{"formula": "ordered Cd0.5Hg0.5S0.5Se0.5", "sg": "Pmm2, #25", "xc": "MS2", "atomic volume [A^3/atom]": 27}
{"formula": "PbHgSeTe", "sg": "R3m, #160", "xc": "PBEsol", "atomic volume [A^3/atom]": 28}
{"formula": "Bi4AsTe4Cl", "sg": "C2/m, #12", "xc": "PET-MAD-S 1.6+D3(BJ) (machine-learned potential)", "atomic volume [A^3/atom]": 33}
{"formula": "TiAlO3", "sg": "R3c, #161", "case": "+2% uniaxial strain along [1-100]", "xc": "SevenNet-l3i5 (machine-learned potential)", "atomic volume [A^3/atom]": 10}
{"formula": "Mg3F2Br4", "sg": "I4/mmm, #139", "xc": "PBE", "atomic volume [A^3/atom]": 26}
{"formula": "gallium(III) antimonide-I", "case": "+0.75% biaxial strain in the (110) plane", "xc": "PET-OMat-S+D3(BJ) (machine-learned potential)", "atomic volume [A^3/atom]": 29}
{"formula": "CsRbPb2Sn2O7", "sg": "P3", "xc": "PET-MAD-S 1.6 (machine-learned potential)", "atomic volume [A^3/atom]": 22}
{"formula": "TaWMoP3", "sg": "Amm2, #38", "xc": "PET-OMat-S (machine-learned potential)", "atomic volume [A^3/atom]": 15}